Computed values

amorphous In-Ga-Zn oxide (In:Ga:Zn = 1:2:1), Ga atom (neighbours O at 1.86, 1.90 and 1.98 Å; H at 1.55 Å; nearest metal Zn at 2.86 Å; 1.55 Å from the defect) at an O vacancy holding one H (charge -1; as H on metal; the missing O was bonded to 3 Ga; nearest metals In at 1.6 Å, Zn at 1.7 Å, In at 2.6 Å, Ga at 2.7 Å and Zn at 3.9 Å) / r2SCAN ΔSCF (remark: not checked against measurements; a learned potential made the glass; metals trap two of the electrons, and in HSE06 such forms are almost never as stable as charge +1; without the cell's charged background, about 0.2 eV higher per unit of positive charge) / ΔBE(Ga 2p) relative to the Ga mean in the defect-free film -0.14 eV
amorphous InGaZnO4 of low density (4.75 g/cm³), Ga atom (neighbours O at 1.82, 1.83 and 1.89 Å; H at 1.59 Å; nearest metal In at 3.19 Å; 1.59 Å from the defect) at an O vacancy holding one H (charge +1; as H on metal; the missing O was bonded to 2 In and 1 Ga; nearest metals Ga at 1.8 Å, In at 2.3 Å, In at 2.4 Å, Ga at 3.3 Å and Zn at 3.4 Å) / LAK ΔSCF on r2SCAN geometries (remark: not checked against measurements; a learned potential made the glass; without the cell's charged background, about 0.2 eV higher per unit of positive charge) / ΔBE(Ga 2p) relative to the Ga mean in the defect-free film 0.14 eV
non-crystalline In-Ga oxide of metal composition In:Ga = 1:5, Ga atom (neighbours O at 1.93, 1.97, 1.98 and 2.00 Å; H at 1.62 Å; nearest metal Ga at 2.99 Å; 1.62 Å from the defect) at an O vacancy holding one H (charge -1; as H on metal; the missing O was bonded to 3 Ga; nearest metals Ga at 1.6 Å, In at 1.8 Å, Ga at 2.1 Å, Ga at 3.1 Å and Ga at 3.4 Å) / r2SCAN ΔSCF (remark: not checked against measurements; a learned potential made the glass; metals trap two of the electrons, and in HSE06 such forms are almost never as stable as charge +1; without the cell's charged background, about 0.2 eV higher per unit of positive charge) / ΔBE(Ga 2p) relative to the Ga mean in the defect-free film 0.11 eV
gallium(III) arsenide (GaAs), interstitial O ($\mathrm{O_{i}}$), charge -2, atom: Ga with 1 O at 2.06 Å and 4 As at 2.45 to 2.70 Å, 2.1 Å from the defect / PBEsol ΔSCF on r2SCAN geometries (remark: such values missed their lab check, which had only other elements; one k-point can split like atoms by about 0.3 eV) / Ga 2p core-level shift relative to the perfect crystal -0.73 eV
amorphous In-Ga-Zn oxide (In:Ga:Zn = 3:1:2), Ga atom (neighbours O at 1.87, 1.88, 1.91 and 2.08 Å; H at 1.77 Å; nearest metal In at 3.11 Å; 1.77 Å from the defect) at interstitial H (charge -1; as H on metal; nearest metals Ga at 1.8 Å, In at 1.8 Å, Zn at 2.9 Å, In at 3.0 Å and In at 3.3 Å) / r2SCAN ΔSCF (remark: not checked against measurements; a learned potential made the glass; usually not the lowest form at this charge; without the cell's charged background, about 0.2 eV higher per unit of positive charge) / ΔBE(Ga 2p) relative to the Ga mean in the defect-free film 0.20 eV
amorphous Ga2O3, Ga atom (with a share of the trapped electrons; neighbours O at 1.89, 1.94 and 1.95 Å; nearest metal Ga at 2.49 Å; 1.63 Å from the defect) at an O vacancy holding one H (charge -1; as H on metal; the missing O was bonded to 3 Ga; nearest metals Ga at 1.6 Å, Ga at 1.6 Å, Ga at 2.1 Å, Ga at 3.3 Å and Ga at 3.4 Å) / HSE06 ΔSCF on r2SCAN geometries (remark: not checked against measurements; a learned potential made the glass; metals trap two of the electrons, and in HSE06 such forms are almost never as stable as charge +1; without the cell's charged background, about 0.2 eV higher per unit of positive charge) / ΔBE(Ga 2p) relative to the Ga mean in the defect-free film -0.17 eV
gallium(III) nitride (GaN), P–N defect pair ($\mathrm{P_{N}}$–$\mathrm{N_{i}}$), charge +1, atom: Ga with 3 N at 1.87 to 2.26 Å, 1 P at 2.11 Å and 2 Ga at 2.59 to 2.62 Å, part of the defect / PBEsol ΔSCF on r2SCAN geometries (remark: such values missed their lab check, which had only other elements) / Ga 2p core-level shift relative to the perfect crystal 0.66 eV
amorphous In-Ga-Zn oxide (In:Ga:Zn = 4:1:1), Ga atom (neighbours O at 1.87, 1.90, 1.92 and 2.01 Å; H at 1.78 Å; nearest metal Ga at 3.13 Å; 1.78 Å from the defect) at an O vacancy holding one H (charge -1; as H on metal; the missing O was bonded to 1 In and 2 Ga; nearest metals Zn at 1.7 Å, In at 1.8 Å, In at 2.3 Å, In at 2.4 Å and Ga at 3.5 Å) / LAK ΔSCF on r2SCAN geometries (remark: not checked against measurements; a learned potential made the glass; metals trap two of the electrons, and in HSE06 such forms are almost never as stable as charge +1; without the cell's charged background, about 0.2 eV higher per unit of positive charge) / ΔBE(Ga 2p) relative to the Ga mean in the defect-free film -0.12 eV